hybrid DFT (HSE06) run on an interstitial O2 molecule in amorphous In-Ga-Zn oxide (In:Ga:Zn = 1:2:1) (remark: a learned potential made the glass; not checked against measurements; it may sooner change its charge at most sites; a lower hop is often missed; one hop doesn't show how mobile it is; the sites that gave a value needn't be typical) finished: standard deviation σ over sites neighbouring voids of the smallest energy barrier for O2 to reach another site in one jump in the 0 charge state = 1.02 eV
DD-PBE0 run on an interstitial N2 molecule in amorphous In-Ga-Zn oxide (In:Ga:Zn = 4:2:3) (remark: a learned potential made the glass; not checked against measurements; a lower hop is often missed; one hop doesn't show how mobile it is) finished: standard deviation σ over sites neighbouring voids of the smallest energy barrier for N2 to reach another site in one jump in the 0 charge state = 0.68 eV
DD-PBE0 run on interstitial O2 in an amorphous In–Ga–Zn oxide with atomic ratio In:Ga:Zn = 3:2:1 (remark: a learned potential made the glass; not checked against measurements; it may sooner change its charge at most sites; a lower hop is often missed; one hop doesn't show how mobile it is; the sites that gave a value needn't be typical) finished: standard deviation σ over sites neighbouring voids of the smallest energy barrier for O2 to reach another site in one jump in the 0 charge state = 0.31 eV
hybrid DFT (HSE06) run on an interstitial O2 molecule in amorphous In2O3 (remark: a learned potential made the glass; not checked against measurements; it may sooner change its charge at most sites; a lower hop is often missed; one hop doesn't show how mobile it is; the sites that gave a value needn't be typical) finished: standard deviation σ over sites neighbouring voids of the smallest energy barrier for O2 to reach another site in one jump in the 0 charge state = 1.14 eV
DD-PBE0 run on interstitial O2 in an amorphous In–Ga–Zn oxide with atomic ratio In:Ga:Zn = 1:3:6 (remark: a learned potential made the glass; not checked against measurements; only 4 of 8 sites gave a value; it may sooner change its charge at most sites; a lower hop is often missed; one hop doesn't show how mobile it is; the sites that gave a value needn't be typical) finished: standard deviation σ over sites neighbouring voids of the smallest energy barrier for O2 to reach another site in one jump in the 0 charge state = 0.97 eV
HISS run on interstitial H2 in an amorphous In–Ga–Zn oxide with atomic ratio In:Ga:Zn = 2:2:1 (remark: a learned potential made the glass; not checked against measurements) finished: standard deviation σ over sites neighbouring voids of the smallest energy barrier for H2 to reach another site in one jump in the 0 charge state = 0.11 eV